At the transition-state theory on optB88-vdW//r2SCAN+rVV10 level, the reaction MoO2Br2 → MoO2Br* + Br* on bare (100) face of TiN (supercell area 1.16 nm², p_gas = 10 Pa) (remark: r2SCAN+rVV10 missed its lab check on sticking probabilities; the product can fall back, so it assumes a further step that takes 1 s) shows a log₁₀ of the net reaction rate per surface site (s⁻¹) at 150 °C, side reactions ignored of -5.7, a log₁₀ of the net reaction rate per surface site (s⁻¹) at 250 °C, side reactions ignored of -4.5, a log₁₀ of the net reaction rate per surface site (s⁻¹) at 350 °C, side reactions ignored of -3.7 and a log₁₀ of the net reaction rate per surface site (s⁻¹) at 450 °C, side reactions ignored of -3.1.
According to transition-state theory on r2SCAN+rVV10, the reaction O-Mo(NtBu)2(NMe2)* + H2S → O-Mo(NtBu)2(SH)* + HNMe2 (co-reactant's ligand exchange; following O-H* + Mo(NtBu)2(NMe2)2 → O-Mo(NtBu)2(NMe2)* + HNMe2; the grafted Mo is bonded to one O of the surface) on SiO₂(101) surface (α-cristobalite) bearing 4.9 OH/nm² as single silanols (in-plane supercell area 1.63 nm²) (remark: this method missed its lab check on barriers; the products lie above the transition state) has a log10 r (r in s⁻¹ per free site), from the gas phase at 1 Torr and 100 °C of 3.4, a log10 r (r in s⁻¹ per free site), from the gas phase at 1 Torr and 200 °C of 3.1, a log10 r (r in s⁻¹ per free site), from the gas phase at 1 Torr and 300 °C of 2.9, a log10 r (r in s⁻¹ per free site), from the gas phase at 1 Torr and 400 °C of 2.8, a common logarithm of the rate constant in s⁻¹ for going from an intermediate over the barrier at 100 °C of 4.1 and a common logarithm of the rate constant in s⁻¹ for going from an intermediate over the barrier at 200 °C of 5.7.
At the ωB97M-V with measured sublimation enthalpies level, the reaction Ru(MeCp)2(g) + 12 H2(g) → Ru(s) + 5/2 C2H4(g) + 7 CH4(g) (remark: this method missed its lab check) shows a reaction enthalpy at 298 K of -6.30 eV.
According to HSE06 (relaxed in HSE06), H interstitial defect in amorphous InGaZnO₄, cooling rate = 3 K/ps (avg. over sites) (remark: a learned potential made the glass; not checked against measurements; in r2SCAN it would probably ionise first at some sites) has an E_a,min of a single metal-to-metal H hop, q = -1 of 0.69 eV.
According to r2SCAN + T-matrix and Boltzmann transport, a hydrogen dopant on a carbon site (H_C) in 4H-carborundum (4H, C k site, +1 charge state, off-center H, free-carrier scattering neglected, defect concentration 1×10²⁰ cm⁻³) (remark: this method missed its lab check on dopants that give free carriers; the defect's scattering is probably a little low) has a κ_lat perpendicular to c at 300 K of 129 W/(m K) and a κ_ph(300 K) along c of 111 W/(m K).
According to r2SCAN+rVV10, H2 adsorbed on a full inhibitor layer of methanesulfonic acid (bound by MeSO3H → CH3SO3* + ½ H2; 6.1 per nm²) on W(110) (clean surface) (in-plane cell area 1.48 nm²) has a shortest H–O distance between the molecule and the surface (H in the molecule, O in the surface) of 2.44 Å and a net molecular charge in the adsorbed state (Bader partitioning) of 0.00 e.
At the HISS level, interstitial H in non-crystalline Ga-Zn oxide of metal ratio Ga:Zn = 1:5 (E_F = E_CBM, μ = ½E(H₂)) (remark: a learned potential made the glass; not checked against measurements) shows a standard deviation of the formation energy over sites, charge state +1 of 0.30 eV and a site-to-site standard deviation of the defect formation energy (q = -1, hydride only for q = -1) of 0.36 eV.
According to rev-vdW-DF2, the band of the symmetric C-H stretch of CH3 bonded to N (2 modes per cell) at the reacting site after the step SiMe3(NMe2) → SiMe3* + NMe2* on p(2×2) buckled-dimer reconstruction of clean Si(100) (1.2 nm² per periodic cell) (remark: the product may have lower forms) has an average length of the stretching bonds of 1.109 Å.